Computed values

AlN(10-10), with one OH on each top Al and one H on each top N, after adsorbing 8.6 HF per nm², 0.93 nm^2 surface supercell
functional: r2SCAN+rVV10
remark: a rebuilt layer, which a real surface needn't reach; the starting surface has a lower form
mean Bader charge before the modification (surface Al bonded to 1 F of the added atoms): 2.52 e
mean Bader charge after the modification (surface Al bonded to 1 F of the added atoms): 2.55 e
mean length of the intact back bonds to N before the modification (surface Al bonded to 1 F of the added atoms): 1.893 Å
mean length of the intact back bonds to N after the modification (surface Al bonded to 1 F of the added atoms): 1.951 Å

fluorinated wurtzite ZnO(0001), with 5.6 bridging F per nm², after adsorbing 7.4 HF per nm², 1.08 nm² cell
functional: r2SCAN+rVV10
remark: a rebuilt layer, which a real surface needn't reach; the polar slab has an unscreened field
mean Bader charge before the modification (lifted surface O bonded to 2 H of the added atoms): -1.26 e
mean Bader charge after the modification (lifted surface O bonded to 2 H of the added atoms): -1.26 e
mean length of the intact back bonds to Zn before the modification (lifted surface O bonded to 2 H of the added atoms): 1.994 Å
mean length of the intact back bonds to Zn after the modification (lifted surface O bonded to 2 H of the added atoms): 2.211 Å

TiN(100) slab, initially bare, with O surface coverage of 8.4 atoms per square nanometre, 0.71 nm^2 surface supercell
functional: r2SCAN+rVV10
remark: a rebuilt layer, which a real surface needn't reach; the slab may be too thin
mean Bader charge before the modification (surface Ti bonded to 2 O of the added atoms): 1.84 e
mean Bader charge after the modification (surface Ti bonded to 2 O of the added atoms): 2.17 e
mean length of the intact back bonds to N before the modification (surface Ti bonded to 2 O of the added atoms): 2.118 Å
mean length of the intact back bonds to N after the modification (surface Ti bonded to 2 O of the added atoms): 1.936 Å

clean Mo(100) surface after uptake of 10.1 N atoms/nm², 0.79 nm^2 surface supercell
functional: r2SCAN+rVV10
remark: a rebuilt layer, which a real surface needn't reach; r2SCAN+rVV10's magnetism here may be an artefact
mean Bader charge before the modification (surface Mo bonded to 1 N of the added atoms): 0.05 e
mean Bader charge after the modification (surface Mo bonded to 1 N of the added atoms): 0.34 e
mean length of the intact back bonds to Mo before the modification (surface Mo bonded to 1 N of the added atoms): 2.695 Å
mean length of the intact back bonds to Mo after the modification (surface Mo bonded to 1 N of the added atoms): 2.774 Å

a rearranged form of hydroxylated hexagonal La2O3(0001), with OH, after adsorbing 5.0 HCl per nm², 1.20 nm² cell
functional: r2SCAN+rVV10
remark: a rebuilt layer, which a real surface needn't reach
mean Bader charge before the modification (surface La bonded to 2 Cl of the added atoms): 2.16 e
mean Bader charge after the modification (surface La bonded to 2 Cl of the added atoms): 2.18 e
mean length of the intact back bonds to O before the modification (surface La bonded to 2 Cl of the added atoms): 2.564 Å
mean length of the intact back bonds to O after the modification (surface La bonded to 2 Cl of the added atoms): 2.487 Å

4H-SiC(0001), with one H on each top Si atom, after adsorbing 6.1 HF per nm², 0.98 nm² cell
functional: r2SCAN+rVV10
remark: a rebuilt layer, which a real surface needn't reach; on the hexagonally stacked one of this polytype's two terraces
mean Bader charge before the modification (surface C bonded to 1 H of the added atoms): -2.89 e
mean Bader charge after the modification (surface C bonded to 1 H of the added atoms): -2.18 e
mean length of the intact back bonds to Si before the modification (surface C bonded to 1 H of the added atoms): 1.883 Å
mean length of the intact back bonds to Si after the modification (surface C bonded to 1 H of the added atoms): 1.875 Å

rutile-type TiO2(110) slab with 7.8 HF per nm² adsorbed on its originally bare surface, 1.15 nm^2 surface supercell
functional: r2SCAN+rVV10
remark: a rebuilt layer, which a real surface needn't reach; sensitive to the slab's thickness
mean Bader charge before the modification (lifted surface O bonded to 3 H of the added atoms): -1.04 e
mean Bader charge after the modification (lifted surface O bonded to 3 H of the added atoms): -1.21 e

fluorinated monoclinic HfO2(001), with 7.6 bridging F per nm², after replacing 2.8 O per nm² by 2 F each, 1.05 nm² cell
functional: r2SCAN+rVV10
remark: a rebuilt layer, which a real surface needn't reach; the starting surface has a lower form
mean Bader charge before the modification (surface Hf bonded to 1 F of the added atoms): 2.74 e
mean Bader charge after the modification (surface Hf bonded to 1 F of the added atoms): 2.80 e
mean length of the intact back bonds to F, O before the modification (surface Hf bonded to 1 F of the added atoms): 2.144 Å
mean length of the intact back bonds to F, O after the modification (surface Hf bonded to 1 F of the added atoms): 2.116 Å

rearranged OH-terminated amorphous Al2O3 after adsorption of 0.9 HCl/nm², 1.11 nm^2 surface supercell
functional: r2SCAN+rVV10
remark: a rebuilt layer, which a real surface needn't reach; one patch of a glass that a learned potential made
mean Bader charge before the modification (surface Al bonded to 1 Cl of the added atoms): 2.59 e
mean Bader charge after the modification (surface Al bonded to 1 Cl of the added atoms): 2.58 e
mean length of the intact back bonds to O before the modification (surface Al bonded to 1 Cl of the added atoms): 1.921 Å
mean length of the intact back bonds to O after the modification (surface Al bonded to 1 Cl of the added atoms): 1.923 Å

clean Al(110) surface after uptake of 4.4 O atoms/nm², 0.90 nm^2 surface supercell
functional: r2SCAN+rVV10
remark: a rebuilt layer, which a real surface needn't reach
mean Bader charge before the modification (lifted surface Al bonded to 1 O of the added atoms): -0.07 e
mean length of the intact back bonds to Al before the modification (lifted surface Al bonded to 1 O of the added atoms): 2.806 Å
mean length of the intact back bonds to Al after the modification (lifted surface Al bonded to 1 O of the added atoms): 3.040 Å

β-Si3N4(0001) with 6.0 NH2 and 6.0 NH per nm², after replacing 2.0 NH2 per nm² by Cl, 1.50 nm² cell
functional: r2SCAN+rVV10
mean Bader charge before the modification (surface Si bonded to 1 Cl of the added atoms): 3.22 e
mean Bader charge after the modification (surface Si bonded to 1 Cl of the added atoms): 3.17 e
mean length of the intact back bonds to N before the modification (surface Si bonded to 1 Cl of the added atoms): 1.724 Å
mean length of the intact back bonds to N after the modification (surface Si bonded to 1 Cl of the added atoms): 1.708 Å

Si0.5Ge0.5(100)-2×1 with one H per dimer atom, post-adsorption of 4.9 HF/nm², 1.23 nm^2 surface supercell
functional: r2SCAN+rVV10
remark: a rebuilt layer, which a real surface needn't reach; one random arrangement of the alloy
mean Bader charge before the modification (lifted surface Si bonded to 3 F of the added atoms): 0.52 e
mean Bader charge after the modification (lifted surface Si bonded to 3 F of the added atoms): 2.54 e
mean length of the intact back bonds to Ge before the modification (lifted surface Si bonded to 3 F of the added atoms): 2.424 Å
mean length of the intact back bonds to Ge after the modification (lifted surface Si bonded to 3 F of the added atoms): 2.347 Å

hydroxylated rutile SnO2(110), with 4.7 terminal OH and 4.7 bridging OH per nm², after adsorbing 3.1 HF per nm², 1.29 nm^2 surface supercell
functional: r2SCAN+rVV10
remark: sensitive to the slab's thickness
mean Bader charge before the modification (surface O bonded to 1 H of the added atoms): -1.24 e
mean Bader charge after the modification (surface O bonded to 1 H of the added atoms): -1.24 e

MgO(100), starting from the clean surface, with 0.7 O per nm² each exchanged for 2 F, 1.41 nm^2 surface supercell
functional: r2SCAN+rVV10
mean Bader charge before the modification (surface Mg bonded to 1 F of the added atoms): 1.74 e
mean Bader charge after the modification (surface Mg bonded to 1 F of the added atoms): 1.75 e
mean length of the intact back bonds to O before the modification (surface Mg bonded to 1 F of the added atoms): 2.097 Å
mean length of the intact back bonds to O after the modification (surface Mg bonded to 1 F of the added atoms): 2.067 Å

clean Ru(0001) surface after uptake of 15.9 Cl atoms/nm², 0.76 nm^2 surface supercell
functional: r2SCAN+rVV10
remark: a rebuilt layer, which a real surface needn't reach
mean Bader charge before the modification (lifted surface Ru bonded to 6 Cl of the added atoms): -0.06 e
mean Bader charge after the modification (lifted surface Ru bonded to 6 Cl of the added atoms): 1.34 e

clean Cu(110) surface after uptake of 2.8 H atoms/nm², 0.72 nm^2 surface supercell
functional: r2SCAN+rVV10
mean Bader charge before the modification (surface Cu bonded to 1 H of the added atoms): -0.01 e
mean Bader charge after the modification (surface Cu bonded to 1 H of the added atoms): 0.10 e
mean length of the intact back bonds to Cu before the modification (surface Cu bonded to 1 H of the added atoms): 2.496 Å
mean length of the intact back bonds to Cu after the modification (surface Cu bonded to 1 H of the added atoms): 2.509 Å